DFT results

r2SCAN+rVV10 run on NaGd2O2 in I4/mmm, tetragonal finished: computed band gap = 0.00 eV
r2SCAN run on Er16Ru3Rh3Pt42 in R3m, rhombohedral finished: bulk modulus = 194 GPa
the study of doping limits (r2SCAN, against HSE06's band edges) run on Sc4Se5S in C2/m finished: n-type doping limit below the conduction-band bottom = -0.88 eV, p-type doping limit above the valence-band top = 0.24 eV, lower doping limit = -0.88 eV
r2SCAN run on Ru2ZrAl in P4/mmm finished: density = 8.70 g/cm³, cohesive energy = 6.21 eV/atom, states at Fermi level = 0.509 per eV per atom
HSE06 run on AgAl5S8 in F-43m finished: net magnetic moment = 0.00 μB/atom
HSE06 run on Li6Cu4Be5TiSn4S20 in I-4, tetragonal finished: formation energy = -0.94 eV/atom
r2SCAN run on NdIr2Si2 in I4/mmm, tetragonal, (103)-oriented surface finished: work function = 4.08 eV
r2SCAN run on ZrTiMnAl3 in P63mc, hexagonal finished: formation energy = -0.46 eV/atom